Relaxed structures from a DFT study of Mg on In's site at the P core of the 90° Shockley partial in InP (F-43m)

They can include metastable forms and reference structures, such as a clean host or a free molecule. Learned potentials proposed many of the starting structures, and made any amorphous part.

The defect in the dipole's cell (In287MgP288, charge -1), relaxed in r2SCAN:
576
Lattice="20.4103 -20.5032 0.021 22.9027 20.5032 -0.0398 0 0 16.707" pbc="T T T"
P 11.42 -10.662 0.022
P 21.137 -7.265 0.003
P 28.303 -7.262 0.003
In 8.951 -6.365 0.016
In 23.547 -6.398 0.001
In 30.698 -6.412 0.024
P 30.766 -3.853 0.01
P 37.689 -3.931 -0.003
P 8.851 -3.81 0.014
P 23.691 -3.845 -0.002
In 3.962 -2.978 0.005
In 18.933 -2.986 -0.002
In 26.086 -2.929 -0.007
P 19.366 -0.453 -0.008
In 1.104 0.428 0.002
In 8.184 0.407 0.034
P 36.872 2.938 -0.006
P 22.081 2.986 -0.009
In 17.381 3.897 -0.004
In 24.507 3.853 -0.01
P 17.444 6.441 0.005
P 24.606 6.415 -0.004
P 31.891 6.369 0.039
In 19.837 7.278 -0.004
In 27.028 7.263 0.003
In 34.305 7.256 -0.006
P 12.647 9.789 -0.013
P 19.843 9.831 0.003
P 27.054 9.828 -0.005
In 15.04 10.626 0.032
In 22.239 10.691 -0.009
In 29.473 10.685 0.007
P 22.183 13.25 -0.016
P 29.44 13.249 -0.015
In 17.388 14.024 -0.005
In 24.587 14.105 -0.022
In 19.633 17.493 -0.032
P 3.529 -0.44 0.066
In 31.822 3.784 0.115
P 15.003 13.173 0.088
In 14.547 0.593 0.196
In 33.168 -3.082 0.283
P 33.921 -0.613 0.894
In 12.057 0.595 1.462
P 35.995 -0.63 1.736
P 12.754 -3.717 1.928
In 12.673 -6.295 2.03
P 30.018 -0.463 1.967
In 25.401 0.425 1.962
In 40.843 0.448 2.039
P 11.425 3.038 2.013
In 28.191 3.816 2.039
In 6.754 3.897 2.031
In 13.788 3.94 2.047
In 9.064 7.282 2.029
In 23.222 17.511 2.048
P 22.838 20.058 2.046
P 17.621 -17.506 2.088
In 20.031 -16.647 2.094
P 19.912 -14.094 2.092
P 27.081 -14.06 2.066
In 15.025 -13.268 2.098
In 22.318 -13.239 2.091
P 15.036 -10.687 2.093
P 22.287 -10.683 2.088
P 29.447 -10.68 2.077
In 31.857 -9.895 2.087
In 10.214 -9.761 2.115
In 17.463 -9.824 2.095
In 24.687 -9.816 2.089
P 31.84 -7.359 2.091
P 17.518 -7.258 2.1
P 24.725 -7.264 2.087
P 10.232 -7.174 2.103
In 19.945 -6.404 2.093
In 27.124 -6.405 2.085
P 27.234 -3.855 2.069
P 5.221 -3.814 2.105
P 20.099 -3.845 2.099
In 36.504 -3.142 2.097
In 22.525 -2.964 2.08
In 29.625 -2.982 2.099
In 7.645 -2.913 2.141
In 15.282 -2.927 2.059
P 15.908 -0.441 2.118
P 22.945 -0.427 2.066
In 4.781 0.431 2.13
In 18.283 0.423 2.109
P 4.39 2.978 2.07
P 18.512 2.981 2.084
P 25.724 2.983 2.064
In 35.52 3.713 2.078
In 20.908 3.849 2.083
P 35.506 6.316 2.068
P 21.009 6.408 2.086
P 28.243 6.393 2.088
P 13.841 6.474 2.082
In 30.674 7.239 2.128
In 16.247 7.26 2.093
In 23.412 7.275 2.084
P 16.246 9.806 2.115
P 23.439 9.837 2.082
P 30.707 9.824 2.096
In 18.636 10.66 2.093
In 25.849 10.697 2.082
P 18.584 13.212 2.093
P 25.811 13.261 2.071
In 20.969 14.084 2.075
In 28.228 14.128 2.076
P 20.835 16.641 2.056
In 34.219 -6.535 2.221
P 33.022 2.873 2.24
P 7.235 -0.375 2.252
P 34.157 -3.998 2.405
In 32.305 0.399 2.635
P 12.319 -0.418 3.854
In 28.842 0.411 4.016
In 37.073 0.426 3.983
In 11.645 -2.883 4.088
P 26.444 -0.435 4.128
P 39.558 -0.438 4.054
P 14.925 2.972 4.12
P 36.843 2.971 4.144
P 7.874 3.105 4.142
In 24.518 3.848 4.146
In 39.281 3.838 4.128
In 10.266 3.939 4.111
P 10.256 6.481 4.12
P 24.436 16.649 4.141
In 19.633 17.526 4.13
P 21.226 -17.518 4.18
In 23.626 -16.66 4.183
P 16.274 -14.105 4.179
P 23.505 -14.106 4.179
In 18.695 -13.247 4.179
In 25.901 -13.25 4.173
P 11.42 -10.68 4.194
P 18.677 -10.687 4.178
P 25.854 -10.699 4.175
In 28.25 -9.869 4.17
In 13.833 -9.767 4.172
In 21.091 -9.83 4.176
P 21.142 -7.272 4.175
P 28.247 -7.33 4.174
P 13.861 -7.183 4.151
In 30.659 -6.587 4.187
In 16.312 -6.365 4.183
In 23.548 -6.398 4.171
In 9.03 -6.235 4.194
P 30.633 -4.068 4.16
P 37.7 -3.905 4.199
P 16.432 -3.802 4.191
P 23.69 -3.845 4.167
P 9.065 -3.628 4.199
In 3.937 -2.989 4.184
In 18.901 -2.965 4.18
In 26.099 -2.979 4.154
P 3.535 -0.446 4.174
P 19.362 -0.434 4.239
In 1.131 0.434 4.15
In 14.717 0.399 4.194
In 21.795 0.435 4.178
P 29.353 2.945 4.182
P 22.094 2.987 4.167
In 17.316 3.827 4.163
P 31.878 6.347 4.24
P 17.411 6.387 4.18
P 24.619 6.416 4.166
In 19.807 7.246 4.173
In 34.304 7.234 4.161
In 12.653 7.288 4.168
In 27.038 7.281 4.166
P 12.64 9.827 4.173
P 19.829 9.803 4.177
P 27.08 9.853 4.167
In 15.049 10.613 4.21
In 22.225 10.674 4.17
In 29.502 10.734 4.174
P 22.174 13.233 4.163
P 29.509 13.317 4.159
In 17.391 14.043 4.186
In 24.576 14.093 4.157
In 31.841 3.76 4.323
P 15.024 13.152 4.261
In 8.359 0.587 4.382
In 32.915 -3.121 4.489
P 32.249 -0.635 5.134
In 10.845 0.588 5.652
P 30.173 -0.631 5.955
P 36.121 -0.502 6.133
In 40.813 0.433 6.143
In 29.584 -3.124 6.237
In 25.367 0.458 6.244
P 11.431 3.037 6.176
In 20.896 3.837 6.25
In 13.823 3.856 6.223
In 28.135 3.852 6.239
P 13.835 6.413 6.239
In 9.066 7.276 6.221
P 25.801 13.244 6.244
In 20.97 14.092 6.247
In 28.216 14.106 6.241
P 20.831 16.652 6.222
In 23.219 17.523 6.225
P 22.845 20.073 6.192
P 17.596 -17.517 6.26
In 20.015 -16.661 6.266
P 19.901 -14.103 6.27
P 27.081 -14.066 6.275
In 15.068 -13.223 6.268
In 22.31 -13.25 6.269
P 15.052 -10.655 6.256
P 22.277 -10.692 6.268
P 29.449 -10.681 6.261
In 31.853 -9.878 6.288
In 10.216 -9.767 6.281
In 17.479 -9.813 6.264
In 24.677 -9.827 6.26
P 17.531 -7.254 6.257
P 24.708 -7.274 6.264
P 31.843 -7.34 6.298
P 10.231 -7.179 6.278
In 19.957 -6.402 6.262
In 27.111 -6.445 6.265
In 12.672 -6.299 6.264
P 27.19 -3.894 6.261
P 5.2 -3.844 6.263
P 20.109 -3.848 6.257
P 12.742 -3.715 6.27
In 22.535 -2.974 6.257
In 36.502 -3.05 6.271
In 7.612 -2.92 6.264
In 15.25 -2.912 6.302
P 6.989 -0.433 6.315
P 22.956 -0.437 6.265
In 4.621 0.425 6.297
In 18.123 0.43 6.311
P 4.38 2.983 6.258
P 18.488 2.976 6.257
P 25.693 3.005 6.256
In 35.631 3.841 6.276
In 6.755 3.887 6.257
P 21.002 6.399 6.26
P 28.233 6.415 6.264
P 35.555 6.404 6.253
In 16.231 7.242 6.27
In 23.408 7.262 6.252
In 30.664 7.263 6.303
P 16.242 9.791 6.295
P 23.434 9.825 6.256
P 30.701 9.84 6.27
In 18.634 10.645 6.265
In 25.845 10.682 6.254
P 18.592 13.197 6.263
In 34.234 -6.532 6.365
P 15.66 -0.376 6.419
P 33.216 2.938 6.428
P 34.189 -3.99 6.478
In 33.838 0.46 6.818
P 10.572 -0.436 8.029
In 29.134 0.434 8.19
In 37.357 0.403 8.165
In 25.894 -13.2 8.347
In 28.277 -9.818 8.347
P 13.895 -7.229 8.328
P 37.693 -3.933 8.347
P 16.487 -3.842 8.346
In 26.108 -2.957 8.345
In 11.27 -2.903 8.26
P 19.368 -0.452 8.347
P 39.744 -0.454 8.278
P 26.645 -0.429 8.265
In 21.775 0.439 8.334
P 36.875 2.936 8.345
P 7.932 2.982 8.323
P 22.076 2.989 8.345
P 29.39 2.978 8.314
P 15.003 3.106 8.336
In 10.293 3.893 8.276
In 17.381 3.899 8.35
In 24.496 3.861 8.344
In 39.287 3.852 8.323
P 10.254 6.44 8.302
P 24.602 6.419 8.35
In 12.656 7.247 8.326
In 34.304 7.25 8.346
P 12.647 9.788 8.34
P 27.053 9.827 8.349
In 22.238 10.691 8.345
P 22.182 13.25 8.338
P 29.44 13.248 8.338
In 17.39 14.023 8.347
In 24.586 14.106 8.332
P 24.452 16.662 8.314
In 19.636 17.492 8.319
P 21.215 -17.521 8.356
In 23.613 -16.658 8.361
P 16.278 -14.091 8.361
P 23.51 -14.098 8.357
In 18.699 -13.237 8.361
P 11.417 -10.667 8.376
P 18.675 -10.676 8.358
P 25.872 -10.652 8.35
In 13.842 -9.799 8.352
In 21.091 -9.821 8.356
P 21.139 -7.261 8.357
P 28.302 -7.265 8.356
In 8.95 -6.366 8.369
In 16.336 -6.395 8.351
In 23.55 -6.395 8.355
In 30.703 -6.432 8.377
P 30.78 -3.869 8.362
P 8.85 -3.811 8.368
P 23.698 -3.835 8.351
In 3.962 -2.977 8.359
In 18.935 -2.985 8.352
P 3.529 -0.44 8.419
In 1.104 0.427 8.354
In 8.183 0.406 8.388
P 17.443 6.443 8.358
P 31.882 6.36 8.391
In 19.835 7.28 8.35
In 27.023 7.263 8.356
P 19.842 9.832 8.357
In 15.042 10.621 8.384
In 29.473 10.683 8.361
P 15.006 13.168 8.437
In 14.546 0.594 8.55
In 31.865 3.778 8.464
In 33.183 -3.092 8.634
P 33.937 -0.622 9.244
In 12.056 0.595 9.815
P 36.007 -0.633 10.093
P 12.753 -3.718 10.281
P 17.621 -17.506 10.442
In 20.032 -16.647 10.447
P 19.912 -14.093 10.446
P 27.081 -14.06 10.42
In 22.319 -13.239 10.445
P 15.036 -10.686 10.447
P 22.287 -10.683 10.442
P 29.447 -10.681 10.431
In 31.858 -9.901 10.442
In 17.464 -9.823 10.449
In 24.686 -9.817 10.443
P 31.843 -7.364 10.448
P 24.723 -7.264 10.441
In 19.947 -6.402 10.448
In 27.124 -6.415 10.441
In 12.673 -6.296 10.383
P 27.23 -3.859 10.433
In 22.531 -2.965 10.438
In 15.282 -2.927 10.412
P 30.051 -0.497 10.356
P 22.956 -0.426 10.416
In 25.404 0.443 10.36
In 40.844 0.448 10.391
P 4.389 2.978 10.424
P 11.425 3.038 10.367
P 18.511 2.982 10.438
P 25.713 2.993 10.421
In 35.536 3.718 10.432
In 28.171 3.817 10.439
In 6.754 3.896 10.385
In 13.788 3.94 10.401
In 20.906 3.852 10.441
P 35.506 6.318 10.422
P 21.007 6.41 10.44
P 28.244 6.39 10.438
P 13.841 6.474 10.436
In 9.064 7.281 10.383
In 16.247 7.26 10.448
In 23.41 7.275 10.442
P 23.437 9.838 10.437
P 30.706 9.821 10.45
In 18.635 10.66 10.447
In 25.848 10.698 10.436
P 18.584 13.213 10.447
P 25.81 13.261 10.424
In 20.969 14.084 10.429
In 28.227 14.128 10.43
P 20.835 16.641 10.41
In 23.222 17.511 10.402
P 22.838 20.058 10.399
In 15.026 -13.267 10.451
In 10.214 -9.763 10.47
P 17.519 -7.257 10.453
P 10.231 -7.176 10.456
P 5.22 -3.815 10.459
P 20.104 -3.843 10.452
In 36.515 -3.146 10.451
In 29.63 -3.037 10.451
In 7.644 -2.913 10.494
P 15.907 -0.441 10.47
In 4.78 0.431 10.484
In 18.281 0.424 10.462
In 30.677 7.236 10.488
P 16.245 9.806 10.469
In 34.225 -6.548 10.571
P 7.234 -0.375 10.606
P 33.031 2.884 10.601
P 34.17 -4.013 10.75
In 32.359 0.408 10.988
P 12.319 -0.418 12.207
In 37.081 0.426 12.344
In 11.645 -2.883 12.441
P 39.563 -0.438 12.408
In 28.86 0.402 12.423
P 21.225 -17.518 12.534
In 23.626 -16.659 12.537
P 16.275 -14.104 12.533
P 23.506 -14.106 12.533
In 18.695 -13.246 12.532
In 25.901 -13.249 12.526
P 11.42 -10.68 12.548
P 18.678 -10.686 12.531
P 25.854 -10.698 12.529
In 28.251 -9.868 12.524
In 13.833 -9.767 12.526
In 21.092 -9.829 12.531
P 21.144 -7.271 12.53
P 28.249 -7.328 12.531
P 13.861 -7.182 12.505
In 30.661 -6.588 12.544
In 16.312 -6.364 12.537
In 23.55 -6.397 12.529
In 9.03 -6.235 12.547
P 30.641 -4.069 12.524
P 16.432 -3.801 12.544
P 23.694 -3.843 12.524
In 3.936 -2.989 12.537
In 18.902 -2.965 12.533
In 26.103 -2.978 12.527
P 3.535 -0.446 12.528
P 26.456 -0.434 12.501
In 1.131 0.434 12.504
In 14.717 0.399 12.547
In 21.797 0.436 12.533
P 29.353 2.941 12.548
P 14.925 2.972 12.474
P 22.095 2.988 12.521
P 36.845 2.97 12.502
P 7.874 3.105 12.495
In 17.315 3.828 12.518
In 24.521 3.846 12.525
In 39.282 3.838 12.483
In 10.266 3.939 12.465
P 17.41 6.388 12.535
P 24.62 6.415 12.521
P 10.256 6.48 12.474
In 19.806 7.246 12.529
In 34.304 7.233 12.519
In 12.653 7.288 12.524
In 27.039 7.278 12.524
P 12.64 9.827 12.53
P 19.828 9.804 12.531
P 27.08 9.851 12.518
In 22.224 10.674 12.525
In 29.502 10.733 12.529
P 22.173 13.234 12.517
P 29.509 13.316 12.511
In 17.39 14.042 12.541
In 24.575 14.093 12.511
P 24.435 16.649 12.495
In 19.634 17.525 12.486
P 37.701 -3.906 12.557
P 9.065 -3.628 12.552
P 19.364 -0.434 12.588
P 31.878 6.346 12.598
In 15.049 10.612 12.566
P 15.024 13.151 12.618
In 8.359 0.587 12.735
In 31.841 3.759 12.69
In 32.933 -3.131 12.824
P 32.287 -0.65 13.438
In 10.845 0.588 14.005
P 30.25 -0.596 14.318
P 36.128 -0.502 14.491
In 40.813 0.433 14.5
P 11.431 3.037 14.529
P 22.845 20.073 14.547
P 17.596 -17.517 14.615
In 20.014 -16.661 14.62
P 19.901 -14.103 14.624
P 27.081 -14.066 14.628
In 15.067 -13.223 14.621
In 22.311 -13.249 14.622
P 15.053 -10.656 14.61
P 22.279 -10.69 14.622
P 29.449 -10.68 14.615
In 31.852 -9.874 14.644
In 10.217 -9.765 14.635
In 17.479 -9.814 14.618
In 24.679 -9.823 14.614
P 17.531 -7.255 14.61
P 24.714 -7.271 14.619
P 10.232 -7.177 14.632
In 19.956 -6.403 14.616
In 27.117 -6.429 14.621
In 12.672 -6.298 14.617
P 27.203 -3.881 14.627
P 5.2 -3.844 14.616
P 20.107 -3.849 14.609
P 12.742 -3.714 14.623
In 29.593 -3.068 14.584
In 22.532 -2.973 14.615
In 36.499 -3.049 14.628
In 7.612 -2.92 14.618
P 22.954 -0.438 14.614
In 25.376 0.437 14.646
P 4.38 2.983 14.611
P 18.488 2.976 14.61
P 25.709 2.992 14.615
In 20.898 3.835 14.607
In 28.162 3.847 14.645
In 35.622 3.839 14.633
In 6.755 3.888 14.611
In 13.823 3.855 14.577
P 13.835 6.412 14.593
P 21.004 6.398 14.613
P 28.234 6.416 14.615
P 35.555 6.403 14.608
In 16.231 7.243 14.625
In 9.066 7.277 14.575
In 23.41 7.261 14.609
P 23.435 9.824 14.61
P 30.702 9.842 14.623
In 18.634 10.645 14.62
In 25.847 10.681 14.607
P 18.591 13.197 14.619
P 25.802 13.243 14.596
In 20.97 14.093 14.602
In 28.216 14.105 14.594
P 20.831 16.653 14.578
In 23.219 17.523 14.58
P 31.841 -7.336 14.658
In 34.232 -6.527 14.721
In 15.25 -2.912 14.655
P 6.989 -0.432 14.669
In 4.621 0.425 14.651
In 18.124 0.43 14.663
In 30.663 7.264 14.664
P 16.241 9.792 14.652
P 34.185 -3.987 14.836
P 15.661 -0.376 14.771
P 33.209 2.941 14.792
In 33.835 0.459 15.157
P 10.573 -0.435 16.382
Mg 29.137 0.428 16.512
In 37.355 0.407 16.524
In 11.27 -2.903 16.614
P 39.742 -0.454 16.634
P 26.671 -0.449 16.631
In 10.293 3.893 16.629
P 21.215 -17.521 16.71
In 23.613 -16.657 16.715
P 16.278 -14.091 16.715
P 23.51 -14.098 16.711
In 18.698 -13.238 16.714
In 25.894 -13.199 16.701
P 18.674 -10.677 16.712
P 25.873 -10.651 16.704
In 13.844 -9.797 16.706
In 21.089 -9.823 16.71
In 28.277 -9.814 16.7
P 13.896 -7.227 16.682
In 16.336 -6.394 16.704
P 16.486 -3.841 16.699
In 21.774 0.436 16.686
P 29.405 2.938 16.676
P 7.932 2.982 16.677
P 15.004 3.106 16.689
In 39.283 3.853 16.678
P 10.254 6.44 16.655
In 12.656 7.248 16.68
P 24.453 16.662 16.667
